Si(111), with one H on each top Si atom, then modified (added HCl: 3.5 per nm²), recoil ejection of Cl from the surface, kick along the outward normal to the Cl atom, which has 1 Cl-Si bond to the surface and is outermost, 1.15 nm² cell at 0 K, one trajectory after a recoil of 4.271 eV
functional: r²SCAN molecular dynamics
gain in potential energy (at 10.65 fs): 0.50 eV
gain in potential energy (at 23.34 fs): 1.29 eV
gain in potential energy (at 38.74 fs): 1.92 eV
gain in potential energy (at 71.74 fs): 2.58 eV
gain in potential energy (at 124.54 fs): 3.04 eV
gain in potential energy (at 210.34 fs): 3.10 eV